Compound & System & Method & Remark & Result \\
\hline
pristine (100) surface of TiN & reaction [C4H9S]* + GaMe3 → Me* + [C4H9S]GaMe2 (GaMe3 = trimethylgallium) at a full inhibitor layer of butanethiol (bound by BuSH → C4H9S* + ½ H2; 5.6 per nm²), 1.78 nm² periodic slab, gas held at 10 Pa & transition-state theory on r2SCAN+rVV10 & not checked against measurements; from a constrained structure, not a true saddle; in the adsorbed product the ligand only bridges to the surface; its electronic state is in doubt; the products lie above the transition state; the reference layer relaxed to a lower form; the separated products may be too high; the top may be a constrained point on the way into the layer; with estimated vibrations & log10(net TOF / s⁻¹) at 150 °C, without competing reactions -21.8; log10(net TOF / s⁻¹) at 250 °C, without competing reactions -16.8; log10(net TOF / s⁻¹) at 350 °C, without competing reactions -14.1 \\
a-HfO2 (6.7 OH/nm²) & reaction OctPO3H2* → OctPO3H2 at a full inhibitor layer of octylphosphonic acid (bound by OctPO3H2 + OH* → PC8H17O3* + H* + H2O; 5.0 per nm²), supercell area of 1.19 nm² & transition-state theory on ωB97M-V//r2SCAN+rVV10 & r2SCAN+rVV10 missed its lab check on layers' densities and losses; from a constrained structure, not a true saddle; one patch of a glass that a learned potential made; the loss may only thin the layer; with estimated vibrations & log10(net TOF / s⁻¹) at 150 °C, without competing reactions -8.6; log10(net TOF / s⁻¹) at 250 °C, without competing reactions -2.5; log10(net TOF / s⁻¹) at 350 °C, without competing reactions 1.7; log10(net TOF / s⁻¹) at 450 °C, without competing reactions 4.7 \\
clean (10-10) facet of Ru & reaction HfCl4 → HfCl4* (between the inhibitors) at a full inhibitor layer of (dimethylamino)trimethylsilane (bound by SiMe3(NMe2) → SiC5H14N* + ½ H2; 2.2 per nm²), 0.92 nm² periodic slab, gas held at 10 Pa & transition-state theory on rev-vdW-DF2//r2SCAN+rVV10 & not checked against measurements; from a constrained structure, not a true saddle; its electronic state is in doubt; r2SCAN+rVV10's magnetism here may be an artefact; the top may be a constrained point on the way into the layer; with estimated vibrations & log10(net TOF / s⁻¹) at 150 °C, without competing reactions 1.8; log10(net TOF / s⁻¹) at 250 °C, without competing reactions 1.3; log10(net TOF / s⁻¹) at 350 °C, without competing reactions 1.0 \\
clean (110) facet of Mo & reaction CoCp(CO)2 → C7H4CoO2* + H* (by C-H scission; CoCp(CO)2 = dicarbonyl(cyclopentadienyl)cobalt), 1.12 nm² periodic slab, gas held at 10 Pa & transition-state theory on rev-vdW-DF2//r2SCAN+rVV10 & this method missed its lab check on sticking probabilities; a structure isn't fully relaxed; assumes that the H is carried off; the adsorbed molecule has a nearly broken bond; with estimated vibrations & log10(net TOF / s⁻¹) at 150 °C, without competing reactions 4.2; log10(net TOF / s⁻¹) at 250 °C, without competing reactions 4.2; log10(net TOF / s⁻¹) at 350 °C, without competing reactions 4.2; log10(net TOF / s⁻¹) at 450 °C, without competing reactions 4.2 \\
a-WO3 (4.1 OH nm⁻²), modelling the native oxide of tungsten, bearing the surface product of O-H* + MoOF4 → O-MoOF3* + HF & reaction MoOF3* + H2 → MoHOF2* + HF, 1.46 nm² periodic slab, gas held at 10 Pa & transition-state theory on r2SCAN+rVV10 & not checked against measurements; one patch of a glass that a learned potential made; the precursor's own reaction is doubtful & log10(net TOF / s⁻¹) at 150 °C, without competing reactions -14.6; log10(net TOF / s⁻¹) at 250 °C, without competing reactions -10.8; log10(net TOF / s⁻¹) at 350 °C, without competing reactions -8.4; log10(net TOF / s⁻¹) at 450 °C, without competing reactions -6.7 \\
clean (111) facet of Cu & reaction AlEt3 → C6H14Al* + H* (by C-H scission; AlEt3 = triethylaluminium) at a full inhibitor layer of aniline (bound by aniline → C6H6N* + ½ H2; 5.4 per nm²), 1.48 nm² periodic slab, gas held at 10 Pa & transition-state theory on rev-vdW-DF2//r2SCAN+rVV10 & not checked against measurements; from a constrained structure, not a true saddle; the final products' energy is unknown; with estimated vibrations & log10(net TOF / s⁻¹) at 150 °C, without competing reactions -44.9; log10(net TOF / s⁻¹) at 250 °C, without competing reactions -36.5; log10(net TOF / s⁻¹) at 350 °C, without competing reactions -30.8 \\
methylated amorphous SiO2 (a model of SiOCH), with 2.8 Si-CH3 and 1.4 OH per nm² & reaction O-H* + Co(iPr-amd)2 → O-Co(iPr-amd)* + HiPr-amd (Co(iPr-amd)2 = bis(N,N'-diisopropylacetamidinato)cobalt), 1.45 nm² cell, gas at 10 Pa & transition-state theory on HSE06-D3(BJ)//r2SCAN+rVV10 & r2SCAN+rVV10 missed its lab check on sticking probabilities; one patch of a glass that a learned potential made; the slab may have a lower form & log10(net TOF / s⁻¹) at 150 °C, without competing reactions 4.1; log10(net TOF / s⁻¹) at 250 °C, without competing reactions 4.0; log10(net TOF / s⁻¹) at 350 °C, without competing reactions 3.3; log10(net TOF / s⁻¹) at 450 °C, without competing reactions 2.3 \\
clean (110) facet of W & reaction WF6 → WF5* + F*, 1.13 nm² periodic slab, gas held at 10 Pa & transition-state theory on r2SCAN+rVV10 & this method missed its lab check on sticking probabilities; a lower, reacted state exists & log10(net TOF / s⁻¹) at 150 °C, without competing reactions 4.2; log10(net TOF / s⁻¹) at 250 °C, without competing reactions 4.1; log10(net TOF / s⁻¹) at 350 °C, without competing reactions 4.1; log10(net TOF / s⁻¹) at 450 °C, without competing reactions 4.1 \\
amorphous Si3N4 with 4.3 NH2 and 4.3 NH per nm² & reaction [C8H18O3P]* + Mo(CO)6 → [C8H18O3P]Mo(CO)5* + CO at a full inhibitor layer of octylphosphonic acid (bound by OctPO3H2 + NH2* → PC8H18O3* + NH3; 4.3 per nm²), 1.16 nm² cell, gas at 10 Pa & transition-state theory on HSE06-D3(BJ)//r2SCAN+rVV10 & not checked against measurements; from a constrained structure, not a true saddle; its edge-sharing tetrahedra may be unusually reactive; one patch of a glass that a learned potential made; the final products' energy is unknown; the slab has a lower form; with estimated vibrations & log10(net TOF / s⁻¹) at 150 °C, without competing reactions -52.8; log10(net TOF / s⁻¹) at 250 °C, without competing reactions -42.8; log10(net TOF / s⁻¹) at 350 °C, without competing reactions -35.9 \\
amorphous MoO3 with 4.1 OH per nm² (a model of molybdenum's native oxide) & reaction [C2H3O2]* + Ru(tmm)(CO)3 → [C2H3O2]Ru(tmm)(CO)2* + CO (Ru(tmm)(CO)3 = tricarbonyl(trimethylenemethane)ruthenium) at a full inhibitor layer of acetic acid (bound by AcOH + OH* → C2H3O2* + H2O; 4.1 per nm²), 1.46 nm² cell, gas at 10 Pa & transition-state theory on rev-vdW-DF2//r2SCAN+rVV10 & not checked against measurements; a structure isn't fully relaxed; from a constrained structure, not a true saddle; one patch of a glass that a learned potential made; the reference layer relaxed to a lower form; with estimated vibrations & log10(net TOF / s⁻¹) at 150 °C, without competing reactions -16.6; log10(net TOF / s⁻¹) at 250 °C, without competing reactions -13.4; log10(net TOF / s⁻¹) at 350 °C, without competing reactions -11.1 \\